Calculated properties

Rb$_3$VSeTe$_3$ in R3m, no. 160 by DD-PBE0 => computed energy gap 1.79 eV
Zr$_3$Nb$_3$Ir$_2$ in Pmm2, no. 25 by LDA => computed energy gap 0.00 eV
FrK$_2$Au$_3$Sb$_2$ in R$\bar{3}$m, no. 166, on the lattice of FrK2Ag3Sb2 by HSE06 => computed energy gap 1.47 eV
Mn6SSeTe4 in P3m1 by PBEsol => computed energy gap 0.00 eV
Hg$_5$ZnSe$_5$Te in P3, no. 143, on the lattice of Cd5ZnSe5Te by ωB97X => computed energy gap 4.21 eV
HgGa$_4$As$_4$Se in R3m, no. 160 by HSE06 => computed energy gap 0.95 eV
MgAg2GeSe4 in Ama2 by HSE06 => computed energy gap 0.00 eV
Fr$_4$CdP$_2$ in R$\bar{3}$m, no. 166 by TASK => computed energy gap 2.09 eV
Au$_3$TeSe$_3$Br in R3m, no. 160 by ωB97X => computed energy gap 5.51 eV
Y$_3$NiZn$_2$Al$_3$ in P$\bar{6}$2m, no. 189, -2% uniaxial strain along [0001] by HSE06 => computed energy gap 0.00 eV
In$_3$GaAs$_3$Sb in P4/mmm, no. 123 by HSE06 => computed energy gap 0.00 eV
NbMo$_4$ in C2/m, no. 12 by r2SCAN => computed energy gap 0.00 eV